Task: estimate the PET-MAD-S 1.6 (machine-learned potential) result for RbZn<sub>4</sub>P<sub>2</sub>Bi [R-3m] (on the lattice of RbCd4P2Bi) (remark: without LO-TO splitting).
Answer: highest optical phonon frequency at Γ 293 cm⁻¹

Task: estimate the HSE06 result for A15 Zr3Au [Pm-3n] (remark: without LO-TO splitting).
Answer: highest optical phonon frequency at Γ 234 cm⁻¹

Q: What does PBEsol give for Pd2NiSn4 [R-3m] (remark: without LO-TO splitting)?
A: The highest optical phonon frequency at Γ is 245 cm⁻¹.

Task: estimate the PET-OMat-S (machine-learned potential) result for LaCu2Ga3 [P6/mmm] (-1.6% biaxial strain in the (10-10) plane) (remark: without LO-TO splitting).
Answer: highest optical phonon frequency at Γ 241 cm⁻¹

Q: What does HSE06+D3(BJ) give for Ca<sub>2</sub>CdIBr<sub>5</sub> [Cm] (+2.4% uniaxial strain along [010], other dimensions held) (remark: without LO-TO splitting)?
A: The highest optical phonon frequency at Γ is 236 cm⁻¹.

Task: estimate the HSE06 result for SbNO [Cc] (+0.5% biaxial strain in the (001) plane) (remark: without LO-TO splitting).
Answer: highest optical phonon frequency at Γ 928 cm⁻¹

Task: estimate the PBEsol result for ScIn2S4Br [C2/m] (remark: without LO-TO splitting).
Answer: highest optical phonon frequency at Γ 307 cm⁻¹

Q: What does PET-OMat-S+D3(BJ) (machine-learned potential) give for Ba2LaRuO6 [R-3] (+1% uniaxial strain along [0001]) (remark: not the ground state; without LO-TO splitting)?
A: The highest optical phonon frequency at Γ is 721 cm⁻¹.

Task: estimate the r2SCAN result for SrBi<sub>2</sub>ZrO<sub>6</sub> [R3] (at 8 GPa) (remark: without LO-TO splitting).
Answer: highest optical phonon frequency at Γ 650 cm⁻¹

Task: estimate the PET-OMAD-S (machine-learned potential) result for CGe<sub>3</sub>Si<sub>6</sub> [Imm2] (remark: without LO-TO splitting).
Answer: highest optical phonon frequency at Γ 535 cm⁻¹

Q: What does PET-OMAD-S (machine-learned potential) give for MgLaAg2 [R-3m] (remark: without LO-TO splitting)?
A: The highest optical phonon frequency at Γ is 223 cm⁻¹.

Q: What does r2SCAN give for BaTa<sub>2</sub>O<sub>6</sub> [C2/m] (remark: without LO-TO splitting)?
A: The highest optical phonon frequency at Γ is 851 cm⁻¹.

Q: What does PBEsol give for MoVRuC [P-3m1] (remark: without LO-TO splitting)?
A: The highest optical phonon frequency at Γ is 684 cm⁻¹.

Task: estimate the r2SCAN result for Cd<sub>2</sub>MgSeTe<sub>2</sub> [Imm2] (remark: without LO-TO splitting).
Answer: highest optical phonon frequency at Γ 266 cm⁻¹

Task: estimate the r2SCAN result for In<sub>5</sub>P<sub>2</sub>AsSb<sub>2</sub> [R3m] (remark: without LO-TO splitting).
Answer: highest optical phonon frequency at Γ 312 cm⁻¹

Q: What does PET-MAD-S 1.6 (machine-learned potential) give for Cd3Zn2Se4Te [Cm] (at 2 GPa) (remark: without LO-TO splitting)?
A: The highest optical phonon frequency at Γ is 226 cm⁻¹.

Q: What does MACE-MPA-0 (machine-learned potential) give for Ti2CrFe [Fm-3m] (remark: without LO-TO splitting)?
A: The highest optical phonon frequency at Γ is 250 cm⁻¹.

Task: estimate the HSE06 result for YNiP<sub>2</sub> [I-4m2] (remark: without LO-TO splitting).
Answer: highest optical phonon frequency at Γ 401 cm⁻¹

Q: What does HISS give for Au<sub>3</sub>VTe<sub>4</sub> [P-43m] (on the lattice of Ag3VTe4) (remark: without LO-TO splitting)?
A: The highest optical phonon frequency at Γ is 265 cm⁻¹.

Q: What does PET-OMat-S (machine-learned potential) give for TiV2Mo [Fm-3m] (remark: without LO-TO splitting)?
A: The highest optical phonon frequency at Γ is 259 cm⁻¹.

Task: estimate the rVV10 result for SnPtS<sub>2</sub>Te<sub>2</sub> [P3m1] (+2% biaxial strain in the (0001) plane, other dimensions held) (remark: doubtful: it relaxed to a cell whose proportions differ from the given one's by over 8%; without LO-TO splitting).
Answer: highest optical phonon frequency at Γ 242 cm⁻¹

Task: estimate the r2SCAN result for V3Al [Pm-3n] (remark: without LO-TO splitting).
Answer: highest optical phonon frequency at Γ 360 cm⁻¹

Q: What does HSE06 give for CaBiS<sub>2</sub>Cl [C2/m] (remark: without LO-TO splitting)?
A: The highest optical phonon frequency at Γ is 315 cm⁻¹.

Q: What does r2SCAN give for SrCaNI [P-6m2] (remark: without LO-TO splitting)?
A: The highest optical phonon frequency at Γ is 443 cm⁻¹.